First-principles data

Formula, Space group, Case, Theory, Frequency of the lowest Γ-point optical mode (negative values denote imaginary frequencies) [cm⁻¹], one-third of the trace of the high-frequency dielectric tensor, n∞ (orientational average), Double refraction (ne − no)
Ba2MoO6Zn, "Fm-3m, no. 225", at 4 gigapascals, PBEsol, 112.7, 5.452, 2.335, 0.000